Simulation summary

[DFT-PBEsol] Cs2OsCl2Br4 (space group I4/mmm): DOS near E_F (about ±0.2 eV) = 0.663 states/eV per atom, spin polarization P close to the Fermi level = -99.68 %, maximum atom-resolved spin moment = 1.408 μB